- MnMoO₆Y₂ (P2₁/c): r²SCAN+U formation energy -2.99 eV per atom
- CrNbO₄ (chromium niobate) (I4₁md): r²SCAN+U formation energy -2.75 eV per atom
- Fe₉O₁₄ (P2₁/c): r²SCAN+U highest magnetic moment on any atom 3.89 Bohr magnetons, magnetic polarization J 0.00 T, energy gain of the FM state over the most stable alternative spin configuration -218 meV per magnetic atom
- GeSbSe₄ (C2/m): r²SCAN+rVV10 net spin moment 0.00 μB/atom
- NbPt₃Si (P4/nmm), compare: mixture: PBEsol against the same mixture relaxed again energy above the competing phase assemblage at the GGA-PBEsol level 25 meV per atom
- O₆Ru₂Ti (Cmmm): r2SCAN formation energy -1.87 eV per atom
- Li₄Na₂Te₉Ti₄ (P3m1): r2SCAN theoretical electronic band gap 0.00 eV
- Zn3Fe2SiS8 (P-4): HSE06 theoretical electronic band gap 2.08 eV